Calculated properties

When a (001) slab of RhRu3 (space group Cmcm) (8.6-Å-thick slab) is calculated with LDA (remark: doubtful: it includes the strain energy of another functional's geometry), the surface energy per unit area is 3.0 J m⁻².
When a (11-20) slab of wurtzite InSb (9.2-Å-thick slab) is calculated with PBEsol, the surface energy per unit area is 0.4 J m⁻².
When the (11-20) surface of SnCSi6 (space group R3m) (11.3 Å film) is calculated with PET-OMat-S (machine-learned potential), the surface energy per unit area is 0.9 J m⁻².
We ran PBEsol on a (10-10) slab of α-Ta2C (space group P-3m1) (10.7-Å-thick slab) and found that its surface energy per unit area is 3.9 J m⁻².
When the (100) surface of ZrGeO4 (space group I-4m2) (3.8 Å film) is calculated with rigid-ion Morse (force field), the surface energy per unit area is 1.7 J m⁻².
When a (110) slab of WTl2Cl6 (space group Fm-3m) (7.1-Å-thick slab) is calculated with PBEsol (remark: doubtful: it includes the strain energy of another functional's geometry), the surface energy per unit area is 0.1 J m⁻².
We ran PBE on a (110) slab of ZrSi2 (space group Cmcm) (10.7-Å-thick slab) (remark: doubtful: it includes the strain energy of another functional's geometry) and found that its surface energy per unit area is 1.8 J m⁻².
When the (100) surface of O'3-NaNiO2 (space group C2/m) (5.0 Å film) is calculated with PBEsol, the surface energy per unit area is 0.8 J m⁻².
We ran PET-OMat-S (machine-learned potential) on a (110) slab of AlN (space group F-43m) (9.3-Å-thick slab) and found that its surface energy per unit area is 2.3 J m⁻².
We ran rSCAN on a (110) slab of rock-salt LiF (10.1-Å-thick slab) and found that its surface energy per unit area is 0.9 J m⁻². As measured, LiF (Fm-3m) has a surface energy of 0.34 J/m² (single crystal, solid-vapour).
When a (311) slab of AuGe2 (space group Fm-3m) (7.5-Å-thick slab) is calculated with LDA, the surface energy per unit area is 0.9 J m⁻².
When a (100) slab of GeSiO4 (space group P-42_1m) (8.7-Å-thick slab) is calculated with LDA (remark: doubtful: it includes the strain energy of another functional's geometry), the surface energy per unit area is 1.6 J m⁻².
When a (100) slab of Sr4As2O (space group I4/mmm) (12.2-Å-thick slab) is calculated with r2SCAN (remark: doubtful: it includes the strain energy of another functional's geometry), the surface energy per unit area is 0.8 J m⁻².
We ran vdW-DF-cx on the (0001) surface of β-Si3N4 (space group P63/m) (7.3 Å film) (remark: doubtful: it includes the strain energy of another functional's geometry) and found that its surface energy per unit area is 3.2 J m⁻². In experiments on Si3N4 (phase not stated), the mean surface energy is 1.8 J/m² (clean powder).
When a (010) slab of Cd4SSeTe2 (space group Cm) (6.6-Å-thick slab) is calculated with MACE-MPA-0+D3(BJ) (machine-learned potential), the surface energy per unit area is 0.4 J m⁻².
We ran PET-OMAD-S (machine-learned potential) on a (11-20) slab of Hg2AsI (space group R3m) (4.4-Å-thick slab) and found that its surface energy per unit area is 0.1 J m⁻².
We ran PBEsol on a (001) slab of B1 LaSb (19.4-Å-thick slab) and found that its surface energy per unit area is 0.6 J m⁻².
When the (110) surface of SiO2 (space group C2221) (12.9 Å film) is calculated with PBEsol (remark: doubtful: it includes the strain energy of another functional's geometry), the surface energy per unit area is 1.7 J m⁻². Measurements on SiO2 (amorphous) find a mean surface energy of 0.27 J/m² (surface enthalpy).
We ran PBE on a (11-20) slab of MoNbN2 (space group P-6m2) (4.4-Å-thick slab) (remark: doubtful: it includes the strain energy of another functional's geometry) and found that its surface energy per unit area is 2.0 J m⁻².
When a (110) slab of Ru2WTi (space group P4/mmm) (8.4-Å-thick slab) is calculated with PET-OMat-S (machine-learned potential), the surface energy per unit area is 2.4 J m⁻².
We ran PBE on a (010) slab of VLi2O3 (space group Cc) (4.2-Å-thick slab) and found that its surface energy per unit area is 0.8 J m⁻².
When the (11-20) surface of InScO3 (space group R3c) (10.8 Å film) is calculated with r2SCAN (remark: doubtful: it includes the strain energy of another functional's geometry), the surface energy per unit area is 1.6 J m⁻².
We ran PBE on the (001) surface of FeB (space group Pnma) (4.0 Å film) (remark: doubtful: it includes the strain energy of another functional's geometry) and found that its surface energy per unit area is 2.6 J m⁻².
When the (110) surface of WGeSi (space group I4mm) (6.9 Å film) is calculated with vdW-DF (remark: doubtful: it includes the strain energy of another functional's geometry), the surface energy per unit area is 1.7 J m⁻².